DFT results

Pd₃Si₄ [R3̄m] (-2.4% biaxial strain in the (0001) plane) was studied in GGA-PBEsol, where its V/N equals 15.2 Å^3/atom.
HfZr2CrC4 [P-1] (C2/m order) was studied in HSE03, where its magnetic moment per atom equals 0.26 μB per atom.
Within PET-OMat-S (machine-learned potential), Ga6Se3S2 [R-3m] is found to have a min. optical phonon freq. at Γ (imag. as negative) of 30.89 cm^-1.
Within GGA-PBEsol, Pb7Se6Te [R3m] is found to have a formation enthalpy of -0.29 eV/atom.
Within r²SCAN, Fe₂GaC [P6̄m2] is found to have a calculated energy band gap of 0.00 eV.
Within r2SCAN-L, CsSrCaO₆Br [R3] is found to have a calculated direct band gap of 1.803 eV.
Hf₃GaC [Pm3̄m] was studied in LDA, where its Hill-averaged Poisson ratio equals 0.289, its longitudinal wave speed cL in a polycrystal equals 4.774 km s⁻¹, its vt (polycrystal) equals 2.601 km s⁻¹ and its θD^el equals 337.8 K.
Within r2SCAN+D3(BJ), Sn₂TiS₄Se₂ [P3m1] is found to have a calculated energy band gap of 0.50 eV.
Within r²SCAN, BeCdSnO4 [I-4] (remark: doubtful) is found to have a harmonic average of the effective mass of holes over crystal directions of 2.146 mₑ.
LiBSe2 [I-42d] (-1.5% uniaxial strain along [001]) was studied in rSCAN, where its E_onset (α = 10 μm⁻¹) equals 4.161 eV, its reflectivity R(λ = 589 nm) equals 20.06 %, its index of refraction at 589 nm equals 2.623, its optical extinction coefficient at a wavelength of 589 nm equals 0.000, its index of refraction at 193 nm equals 2.579 and its optical extinction coefficient at a wavelength of 193 nm equals 2.501.
Within GGA-PBEsol, Ni2TlSe2 [I4/mmm] is found to have a density of states N(E) averaged over approximately EF ± 0.2 eV of 0.942 states/eV per atom.
ErPdAs₂ [P4/nmm] (on the lattice of UPdAs2) was studied in HISS, where its magnetic moment per atom equals 0.67 μB per atom.
Zr8C4O [P-4m2] was studied in r²SCAN, where its unit-cell parameter a equals 4.636 Å, its unit-cell edge length c equals 9.585 Å, its crystal density equals 6.398 g cm⁻³, its mean distance to the closest neighbouring atom equals 2.278 Å, its d_min(C–first shell) equals 2.205 Å and its maximum first-shell C–neighbour separation r_max equals 2.331 Å.
Li₆PSe₅Cl [F4̄3m] was studied in SevenNet-0 (machine-learned potential), where its min. optical phonon freq. at Γ (imag. as negative) equals -161.9 cm^-1.
Within PBEsol+DMFT, Ti2Pt6B [Fm-3m] is found to have a highest long-lived on-site d-electron moment in the paramagnetic (PM) phase of 0.647 μ_B, a largest instantaneous d-shell moment m_inst of 1.662 μ_B and a quasiparticle mass renormalisation of 1.288.
Within vdW-DF3-opt2, CdH₂ [Pbcn] is found to have a calculated energy band gap of 0.74 eV.